With r²SCANh, we obtain for Mg11PtW12O48 (space group P2, no. 3) a cell volume per atom of 10.9 Å³/atom.
With HSE06, we obtain for Cs2LaTh5O11N (space group Pm, no. 6) a cell volume per atom of 17.4 Å³/atom.
With r2SCAN, we obtain for ScPt6Bi2 (space group I4mm, no. 107) a cell volume per atom of 19.4 Å³/atom.
With r2SCAN, we obtain for KMoO3 (space group Cmcm, no. 63) a cell volume per atom of 13.5 Å³/atom.
With r2SCAN, we obtain for BaSi2S5 (space group I-42m) a cell volume per atom of 31.9 Å³/atom.
With r2SCAN, we obtain for CuMn14Se14At (space group I-4) a cell volume per atom of 25.2 Å³/atom.
Calculations on LiAlTe2 (space group Pna2_1, no. 33) with HSE06+D3 yield a cell volume per atom of 28.1 Å³/atom.
Calculations on LiBaPdAlS4 (space group I-4, no. 82) with HSE06 yield a cell volume per atom of 21.6 Å³/atom.